Simulation summary

## Hf2GeS4Se2 [Cm], -1.5% uniaxial strain along [010]
HSE06+D3(BJ) results
remark: without LO-TO splitting
ω_max(Γ): 373 cm⁻¹

## nickel germanide [P213]
DFT-HSE06 results
remark: without LO-TO splitting
ω_max(Γ): 252 cm⁻¹

## orthorhombic lanthanum yttrium oxide, -1.2% (001) biaxial strain
DFT-r2SCAN results
E(ε) − E(0): 3.292 meV atom⁻¹
average in-plane stress (tensile positive): -2.918 GPa

## chalcopyrite silver aluminum selenide, at p = 1.5 GPa
DFT-r2SCAN results
remark: without LO-TO splitting
ω_max(Γ): 370 cm⁻¹

## K2Pt3Te4 [Fmmm]
DFT-PBEsol results
volume per atom: 29.3 Å³/atom

## CdCN2 [R-3m]
DFT-HSE06 results
calculated band-gap energy: 3.63 eV

## ordered In1.5Al0.5PN [Cmm2]
DFT-PBEsol results
ΔE_f: -0.15 eV atom⁻¹

## Ga3AlN2P2 [R3m]
DFT-PBEsol results
softest optical mode frequency at q = 0 (negative if unstable): 66.41 cm⁻¹

## B2PSb [R3m], uniaxial strain ∥ [11-20]: -1%
DFT-r2SCAN results
volume per atom: 14.7 Å³/atom

## AgCuZn4 [C2/m]
PET-OMat-S (machine-learned potential) results
volume per atom: 14.6 Å³/atom

## Zr3NiO [Cmcm], -0.75% (010) biaxial strain
DFT (LDA) results
electronic DOS in a window of about ±0.2 eV centered on the Fermi energy: 0.695 states/eV per atom

## CuCNTe [R3m]
HSEsol results
calculated smallest valence-to-conduction band gap at the same k-point: 2.507 eV